crystal & case & functional & remark & result \\
\hline
polar o-Hf$_{0.5}$Zr$_{0.5}$O$_{2}$ co-doped on the cation sublattice with Ba (3.12%) and W (3.12%) & unstressed, disorder represented by a single Hf$_{15}$Zr$_{15}$BaWO$_{64}$ quasirandom cell & r²SCAN+rVV10 & - & mean static permittivity (at fixed strain) 25.1; static permittivity along the long axis a (at fixed strain) 21.6; static permittivity along b (at fixed strain) 27.4; static permittivity along the polar axis c (at fixed strain) 26.2 \\
perovskite CaTiO3 with 1 Bi for Ca and 1 Sc for Ti in 8 formula units & one quasi-random cell, stress-free, space group P1, pseudocubic axes a ≤ b ≤ c, single domain at 0 K and fixed strain & PBEsol & the same calculation in r2SCAN+rVV10 missed its lab check; the perovskite cell's tilts and polarity may come from its cation order; functionals disagree on how polar it is; the cell is polar, so this may be a frozen ferroelectric's response; r2SCAN+rVV10 overestimates undoped CaTiO3's permittivity & mean static permittivity 122; static permittivity along a 126; static permittivity along b 141; static permittivity along c 96.8 \\
6.25 cat.% Gd + 3.12 cat.% Si co-doped tetragonal Hf$_{0.5}$Zr$_{0.5}$O$_{2}$ (P42/nmc) with compensating O vacancies on 1.56% of O sites & unstressed, disorder represented by a single Zr$_{15}$Hf$_{14}$Gd$_{2}$SiO$_{63}$ quasirandom cell & HSE06 & the same calculation in r2SCAN+rVV10 missed its lab check & mean static permittivity (at fixed strain) 36.9; lowest principal static permittivity (at fixed strain) 20.5; middle principal static permittivity (at fixed strain) 41.8; highest principal static permittivity (at fixed strain) 48.5 \\
ZrO$_{2}$ in the tetragonal P42/nmc phase with Se at an anion-site fraction of 3.12% & Zr$_{32}$O$_{62}$Se$_{2}$ cell at its equilibrium lattice parameters & r2SCAN & the same calculation in r2SCAN+rVV10 missed its lab check; the tetragonal cell is distorted, and is tetragonal only on average; the cell is held, and may deform if free & mean static permittivity (at fixed strain) 43.1; lowest principal static permittivity (at fixed strain) 21.0; middle principal static permittivity (at fixed strain) 46.6; highest principal static permittivity (at fixed strain) 61.8 \\
ferroelectric orthorhombic HfO$_{2}$ (space group Pca21) with 6.25% of the anion sites occupied by S & Hf$_{32}$O$_{60}$S$_{4}$ cell at its equilibrium lattice parameters & LDA & - & mean static permittivity (at fixed strain) 24.4; static permittivity along the long axis a (at fixed strain) 20.8; static permittivity along b (at fixed strain) 24.5; static permittivity along the polar axis c (at fixed strain) 27.8 \\
SrHfO$_{3}$-based perovskite alloy with 1 Zn on the Hf sublattice and 2 La on the Sr sublattice per 8 formula units & most favorable arrangement found, cell and ions relaxed, space group P1, pseudo-cubic axes with a ≤ b ≤ c, monodomain fixed-strain response at 0 K & PBEsol & the same calculation in r2SCAN+rVV10 missed its lab check & mean static permittivity 29.5; static permittivity along a 30.1; static permittivity along b 29.1; static permittivity along c 29.2 \\
t-HfO$_{2}$:Li (P42/nmc) with 6.25% Li on the cation sublattice and 4.69% charge-compensating V_O on the O sublattice & unstressed, disorder represented by a single Hf$_{30}$Li$_{2}$O$_{61}$ quasirandom cell & r²SCAN+rVV10 & this method missed its lab check; the tetragonal cell is distorted, and is tetragonal only on average & mean static permittivity (at fixed strain) 34.3; lowest principal static permittivity (at fixed strain) 23.0; middle principal static permittivity (at fixed strain) 24.5; highest principal static permittivity (at fixed strain) 55.5 \\
polar orthorhombic (Pca21) HfO2 with Al on 12.5% of the cation sites and W on 6.25% of the cation sites & stress-free, one quasi-random Hf26Al4W2O64 cell & PBEsol & - & mean static permittivity (at fixed strain) 25.8; static permittivity along the long axis a (at fixed strain) 20.1; static permittivity along b (at fixed strain) 29.0; static permittivity along the polar axis c (at fixed strain) 28.4 \\
polar o-HfO$_{2}$ co-doped on the cation sublattice with Si (6.25%) and Sn (6.25%) & unstressed, disorder represented by a single Hf$_{28}$Si$_{2}$Sn$_{2}$O$_{64}$ quasirandom cell & LDA & the polar phase is strongly distorted & mean static permittivity (at fixed strain) 24.5; static permittivity along the long axis a (at fixed strain) 18.0; static permittivity along b (at fixed strain) 27.1; static permittivity along the polar axis c (at fixed strain) 28.4 \\
Mg/W co-doped tetragonal Hf$_{0.5}$Zr$_{0.5}$O$_{2}$ (P42/nmc) with 6.25% Mg and 6.25% W on the cation sites & unstressed, disorder represented by a single Hf$_{14}$Zr$_{14}$Mg$_{2}$W$_{2}$O$_{64}$ quasirandom cell & PBEsol & the same calculation in r2SCAN+rVV10 missed its lab check; the tetragonal cell is distorted, and is tetragonal only on average & mean static permittivity (at fixed strain) 42.6; lowest principal static permittivity (at fixed strain) 20.5; middle principal static permittivity (at fixed strain) 48.6; highest principal static permittivity (at fixed strain) 58.7 \\
monoclinic Hf$_{0.25}$Zr$_{0.75}$O$_{2}$ (P21/c) alloyed with Ti at 6.25% of the metal sites & unstressed, disorder represented by a single Zr$_{23}$Hf$_{7}$Ti$_{2}$O$_{64}$ quasirandom cell & PBEsol & - & mean static permittivity (at fixed strain) 21.2; lowest principal static permittivity (at fixed strain) 17.0; middle principal static permittivity (at fixed strain) 22.1; highest principal static permittivity (at fixed strain) 24.6 \\
ZrO$_{2}$ with the monoclinic P21/c structure, Ga acceptors on 12.5% of the cation sublattice, O-site vacancies (3.12%) providing charge compensation & film constrained in plane to the (111) net of the polar phase, biaxially strained by 0%, own lowest-energy orientation, alloy modeled by one Zr$_{28}$Ga$_{4}$O$_{62}$ SQS & LDA & not checked against measurements; the monoclinic phase is strongly distorted & mean static permittivity (at fixed strain) 24.6; static permittivity normal to the film (at fixed strain, with its long axis at about 55° to the film's normal, its twofold axis at about 55° to the film's normal and the normal within its acute angle) 21.3; mean optical permittivity 5.12; lowest principal static permittivity (at fixed strain) 17.5; middle principal static permittivity (at fixed strain) 22.4; highest principal static permittivity (at fixed strain) 33.7 \\
polar o-HfO$_{2}$ co-doped on the cation sublattice with La (6.25%) and V (6.25%) & unstressed, disorder represented by a single Hf$_{28}$La$_{2}$V$_{2}$O$_{64}$ quasirandom cell & r2SCAN & linear only in small fields & mean static permittivity (at fixed strain) 31.6; static permittivity along the long axis a (at fixed strain) 30.8; static permittivity along b (at fixed strain) 29.4; static permittivity along the polar axis c (at fixed strain) 34.5 \\
yttrium-substituted tetragonal HfO$_{2}$ (P42/nmc) with a cation doping level of 6.25%, a compensating vacancy concentration of 1.56% of O sites and sequential dopant filling of adjacent cation layers parallel to (010) of the ferroelectric phase & Hf$_{30}$Y$_{2}$O$_{63}$ cell at its equilibrium lattice parameters & r2SCAN & the same calculation in r2SCAN+rVV10 missed its lab check; the tetragonal cell is distorted, and is tetragonal only on average; the cell is held, and may deform if free; functionals disagree widely & mean static permittivity (at fixed strain) 62.6; lowest principal static permittivity (at fixed strain) 20.1; middle principal static permittivity (at fixed strain) 56.6; highest principal static permittivity (at fixed strain) 111.1 \\
polar orthorhombic (Pca21) ZrO2 with Sc on 12.5% of the cation sites and compensating vacancies on 3.12% of the O sites & (111) film at 0% biaxial strain, one quasi-random Zr28Sc4O62 cell & r²SCAN+rVV10 & not checked against measurements; the polar phase is strongly distorted & mean static permittivity (at fixed strain) 31.7; static permittivity normal to the film (at fixed strain) 30.9; mean optical permittivity 4.94; static permittivity along the long axis a (at fixed strain) 21.4; static permittivity along b (at fixed strain) 27.2; static permittivity along the polar axis c (at fixed strain) 46.5 \\
polar orthorhombic ZrO$_{2}$ (space group 29) with cation-site Tb at 12.5% and compensating O vacancies on 3.12% of the O sublattice & unstressed, disorder represented by a single Zr$_{28}$Tb$_{4}$O$_{62}$ quasirandom cell & r²SCAN+rVV10 & a more distorted form of the stress-free polar phase is lower & mean static permittivity (at fixed strain) 26.4; static permittivity along the long axis a (at fixed strain) 20.7; static permittivity along b (at fixed strain) 25.8; static permittivity along the polar axis c (at fixed strain) 32.5 \\